Simulation summary

## t-ZrO₂ (P42/nmc), epitaxially strained to the (011) plane of the polar phase at -2% biaxial strain, in its own lowest-energy orientation
HSE06 on r2SCAN+rVV10 geometries results
remark: the same calculation in r2SCAN+rVV10 missed its lab check
energy relative to the polar Pca21 film: 15.3 meV per formula unit

## monoclinic (P21/c) Hf0.5Zr0.5O2 with Ba on 3.12% of the cation sites and compensating vacancies on 1.56% of the O sites, clamped to the polar phase's (111) plane at +2% biaxial strain, in its own lowest orientation, one quasi-random Zr16Hf15BaO63 cell
r2SCAN results
remark: not checked against measurements
energy relative to the polar Pca21 film: -11.7 meV per formula unit

## charge-compensated Sr-doped tetragonal Hf₀.₅Zr₀.₅O₂ (P42/nmc) with Sr on 3.12% of cation sites and vacancies on 1.56% of O sites, epitaxial constraint: polar phase (111), biaxial strain -2%, orientation of lowest energy for this phase, 1 SQS, Zr₁₆Hf₁₅SrO₆₃
HSE06 on r2SCAN+rVV10 geometries results
remark: the same calculation in r2SCAN+rVV10 missed its lab check; the tetragonal cell is distorted, and is tetragonal only on average
energy relative to the polar Pca21 film: 10.0 meV per formula unit

## charge-compensated Ba-doped tetragonal HfO₂ (P42/nmc) with Ba on 6.25% of cation sites and vacancies on 3.12% of O sites, epitaxial constraint: polar phase (111), biaxial strain 0%, orientation of lowest energy for this phase, 1 SQS, Hf₃₀Ba₂O₆₂
LDA results
remark: the same calculation in r2SCAN+rVV10 missed its lab check; the tetragonal cell is distorted, and is tetragonal only on average
energy relative to the polar Pca21 film: -1.4 meV per formula unit

## antipolar Pbca phase of HfO₂ with 12.5% Ce substitution on the cation sublattice, epitaxial constraint: polar phase (111), biaxial strain +2%, orientation of lowest energy for this phase, 1 SQS, Hf₂₈Ce₄O₆₄
PBEsol results
remark: not checked against measurements
energy relative to the polar Pca21 film: 3.2 meV per formula unit

## antipolar Pbca phase of HfO₂ with Al and Nb substituted on 6.25% and 6.25% of the cation sites, respectively, epitaxial constraint: polar phase (001), biaxial strain -2%, orientation of lowest energy for this phase, 1 SQS, Hf₂₈Al₂Nb₂O₆₄
PBEsol results
remark: not checked against measurements
energy relative to the polar Pca21 film: -16.3 meV per formula unit

## antipolar orthorhombic (Pbca) Hf0.5Zr0.5O2 with Y on 12.5% of the cation sites and compensating vacancies on 3.12% of the O sites, clamped to the polar phase's (111) plane at 0% biaxial strain, in its own lowest orientation, one quasi-random Hf14Zr14Y4O62 cell
r2SCAN results
remark: not checked against measurements
energy relative to the polar Pca21 film: -1.8 meV per formula unit

## antipolar Pbca phase of ZrO₂ with Er substituted on 6.25% of the cation sites and 1.56% of the O sites vacant for charge compensation, epitaxial constraint: polar phase (001), biaxial strain -2%, orientation of lowest energy for this phase, 1 SQS, Zr₃₀Er₂O₆₃
HSE06 on r2SCAN+rVV10 geometries results
remark: not checked against measurements
energy relative to the polar Pca21 film: -30.8 meV per formula unit

## antipolar Pbca phase of HfO₂ with Lu substituted on 6.25% of the cation sites and 1.56% of the O sites vacant for charge compensation, epitaxial constraint: polar phase (001), biaxial strain 0%, orientation of lowest energy for this phase, 1 SQS, Hf₃₀Lu₂O₆₃
r2SCAN+rVV10 results
remark: not checked against measurements
energy relative to the polar Pca21 film: -13.6 meV per formula unit

## antipolar orthorhombic (Pbca) ZrO2 with Ga on 6.25% of the cation sites and compensating vacancies on 1.56% of the O sites, clamped to the polar phase's (001) plane at -3% biaxial strain, in its own lowest orientation, one quasi-random Zr30Ga2O63 cell
HSE06 on r2SCAN+rVV10 geometries results
remark: not checked against measurements
energy relative to the polar Pca21 film: -53.2 meV per formula unit

## t-phase HfO₂ (space group P42/nmc) with 6.25 cation% Y and 6.25 cation% Nb, epitaxial constraint: polar phase (001), biaxial strain 0%, orientation of lowest energy for this phase, 1 SQS, Hf₂₈Y₂Nb₂O₆₄
PBEsol results
remark: the same calculation in r2SCAN+rVV10 missed its lab check
energy relative to the polar Pca21 film: 52.2 meV per formula unit

## charge-compensated Nd-doped tetragonal HfO₂ (P42/nmc) with Nd on 6.25% of cation sites and vacancies on 1.56% of O sites, epitaxial constraint: polar phase (001), biaxial strain 0%, orientation of lowest energy for this phase, 1 SQS, Hf₃₀Nd₂O₆₃
r2SCAN+rVV10 results
remark: this method missed its lab check; the tetragonal cell is distorted, and is tetragonal only on average
energy relative to the polar Pca21 film: 66.0 meV per formula unit

## antipolar orthorhombic (Pbca) HfO2 with Y on 6.25% of the cation sites and compensating vacancies on 1.56% of the O sites, clamped to the polar phase's (111) plane at -3% biaxial strain, in its own lowest orientation, one quasi-random Hf30Y2O63 cell
PBEsol results
remark: not checked against measurements
energy relative to the polar Pca21 film: -11.8 meV per formula unit

## vacancy-compensated La-doped ZrO₂ (monoclinic, P21/c) with 6.25% La on cation sites and 1.56% vacancies on O sites, epitaxial constraint: polar phase (111), biaxial strain +1%, orientation of lowest energy for this phase, 1 SQS, Zr₃₀La₂O₆₃
r2SCAN+rVV10 results
remark: not checked against measurements
energy relative to the polar Pca21 film: 28.7 meV per formula unit

## monoclinic HfO₂ (P21/c) with uncompensated O vacancies on 3.12% of O sites, in-plane lattice fixed to that of the (001)-oriented polar phase under +2% biaxial strain, own lowest-energy orientation, Hf₃₂O₆₂ supercell
r2SCAN+rVV10 results
remark: not checked against measurements
energy relative to the polar Pca21 film: -66.5 meV per formula unit

## vacancy-compensated Be-doped Hf₀.₅Zr₀.₅O₂ (monoclinic, P21/c) with 3.12% Be on cation sites and 1.56% vacancies on O sites, epitaxial constraint: polar phase (001), biaxial strain 0%, orientation of lowest energy for this phase, 1 SQS, Zr₁₆Hf₁₅BeO₆₃
LDA results
remark: not checked against measurements
energy relative to the polar Pca21 film: -41.2 meV per formula unit

## ZrO₂:N in the monoclinic P21/c phase, N on 3.12% of the anion sublattice, compensating V_O on 1.56% of sites, in-plane lattice fixed to that of the (111)-oriented polar phase under 0% biaxial strain, own lowest-energy orientation, Zr₃₂O₆₁N₂ supercell
PBEsol results
remark: not checked against measurements; the monoclinic phase is strongly distorted
energy relative to the polar Pca21 film: 35.3 meV per formula unit

## tetragonal P42/nmc Hf₀.₅Zr₀.₅O₂ with Ti substituting 12.5% of the cations, epitaxial constraint: polar phase (001), biaxial strain -2%, orientation of lowest energy for this phase, 1 SQS, Hf₁₄Zr₁₄Ti₄O₆₄
r2SCAN+rVV10 results
remark: this method missed its lab check; the tetragonal cell is distorted, and is tetragonal only on average
energy relative to the polar Pca21 film: 11.2 meV per formula unit